Simulation summary

[PBE0-D3(BJ)//ωB97X-D3(BJ)] bimolecular gas-phase exchange ReF6 + Al(CH3)2Cl → ReClF5 + Al(CH3)2F (remark: not checked against measurements; strong spin-orbit coupling is left out): transition-state enthalpy (298 K, doublet, step 1 of 2) relative to infinitely separated reactants = 2.4 kJ/mol
[r2SCAN+rVV10] diamond(111), with one H on each top C atom, after adsorbing 4.6 H per nm², 0.88 nm² supercell (remark: a rebuilt layer, which a real surface needn't reach): mean Bader charge of added H bonded to 1 C = 0.00 e, average H-C distance for added H with 1 bonded C neighbors = 1.061 angstrom
[ωB97X-D3(BJ)] gas-phase abstraction Si(CH3)3(N(CH3)2) + F → Si(CH2)(CH3)2(N(CH3)2) + HF: length of the reacting C–H bond in the first reactant = 1.10 angstrom, Mayer bond order of the reacting C-H bond in the first reactant = 0.92, C Hirshfeld charge (reaction site, first reactant) = -0.24 e
[HSE06 hybrid DFT] wurtzite aluminium nitride, O–Ti defect pair (ON–TiAl), charge +1, spin 1/2, about Cs symmetry, nucleus: Al with 4 N at 1.87 to 1.91 Å, 2.98 Å from the atom with the most spin, mean of 2 alike (remark: the isotropic part lacks core polarization): ²⁷Al principal hyperfine constant A_ii (smallest in magnitude) = 1.98 MHz, aluminum-27 A-tensor principal value ranked second by magnitude = 2.18 MHz, largest-magnitude principal value of the ²⁷Al hyperfine tensor = 4.17 MHz
[r2SCAN meta-GGA] amorphous Ga-Zn oxide (Ga:Zn = 1:2), O atom (bonded to 1 Ga and 2 Zn; 3.46 Å from the defect) at an O vacancy (charge 0; the missing O was bonded to 4 Zn; nearest metals Zn at 1.5 Å, Zn at 1.6 Å, Zn at 1.9 Å, Zn at 2.2 Å and Zn at 3.1 Å) (remark: such values missed their lab check; a learned potential made the glass): ¹⁷O quadrupole coupling C_Q (eQV_zz/h) = 4.99 MHz, electric field gradient asymmetry parameter = 0.46
[r2SCAN ΔSCF on HSE06 geometries] non-crystalline HfO2 layer over a non-crystalline Al2O3 underlayer, O atom (bonded to 4 Hf at 2.06 to 2.50 Å; 2.6 Å from the defect's centre; 4.3 Å into the amorphous HfO2 from the interface) at an O vacancy (charge 0; 5.1 Å into the amorphous HfO2 from the interface) in a stack (remark: atoms' shifts narrowly missed their lab check; one small model of the interface): core-level shift (CLS) of O 1s from its mean binding energy inside the pristine (defect-free) amorphous HfO2 = -0.08 eV
[RPBE//rev-vdW-DF2] CH3 adsorbed on Si-terminated tetragonal WSi2(112) precovered with 16.9 F per nm², 1.24 nm² cell (remark: the same calculation in rev-vdW-DF2 missed its lab check on clean surfaces; the surface itself rearranges; the layer has a lower arrangement that the search missed; may include a further rebuilding of the surface): E_ads (negative if bound) = -1.23 eV
[HSE06 hybrid DFT] interstitial O near SiO2 on polar GaN faces, 0.8 Å into the amorphous SiO2 from interface 1, the Ga face, (0001), of GaN against SiO2, bonded to 2 Ga + 1 Si at charge +1, bonded to 1 Ga + 1 Si at charge -2 (remark: one site in one model; the defect moves or rebonds away from this site): M_tot (spin) for charge state +1 = 1 Bohr magnetons, distance from the O atom to its nearest bonded neighbor, Si, in the +1 charge state = 1.688 angstrom, q_IAO(O), charge state +1 = -0.80 e, max. Hirshfeld spin per atom (N, q = +1) = 0.43 Bohr magnetons
[HSE06 hybrid DFT] Ga vacancy with added 2 H near the interface of Si3N4 on the polar faces of Al0.25Ga0.75N, 3.2 Å into Al0.25Ga0.75N from its metal-face (0001) plane, which forms interface 1 with Si3N4 (remark: one site in one model): M_tot (spin) for charge state 0 = 1 Bohr magnetons, max. Hirshfeld spin per atom (N, q = 0) = 0.75 Bohr magnetons
[TASK on r2SCAN geometries] β-Ga2O3 (C2/m) with substitutional Re_Ga at a concentration of 1.6×10²¹ cm⁻³ (4.17% of Ga sites), neutral dopants periodically arranged on C_s sites with 6-fold oxygen coordination, undoped lattice constants from r2SCAN, SOC omitted (remark: not checked against measurements; dopant states pin the Fermi level, so the carrier count is an estimate): dopant-induced VB edge shift (host-core reference) = -0.044 eV, Bloch character retained by the valence band edge = 98 %, rhenium character of the valence band edge = 0.1 %, energy of the minority-spin valence band edge relative to the majority-spin edge = 0.019 eV, change in CBM energy due to doping, with the host atom cores as reference = 0.043 eV, remaining spectral weight at the bottom of the conduction band = 57 %
[rev-vdW-DF2] bare tetragonal SrTiO3(001), TiO2-ended, ordered monolayer of the sulfonic acid C6H6O3S (R-SO3H → RSO3* + H*, R = phenyl, H* on a surface anion), molecules packed at 4.95 per nm², 3 to a cell: mean number of surface anchoring bonds = 1.33 per molecule, bond length ⟨r(O_mol–Ti_surf)⟩ = 2.04 angstrom
[RPBE ΔSCF on r2SCAN+rVV10 geometries] bare, unpassivated (001) surface of the C54 polymorph of TiSi2, C atom (bonded to 3 H and N; one of 6 alike) of intact adsorbed ZrCp(NMe2)3, adsorbate coverage of 0.64 per nm² (remark: not checked against measurements; the thin slab distorts; the surface is metastable, as it has a lower form; at best metastable, as a reacted form is lower): C 1s binding energy plus the adsorbate-free surface's work function, minus the 1s binding energy of C bonded to 3 H and N in gas-phase ZrCp(NMe2)3 = -1.23 eV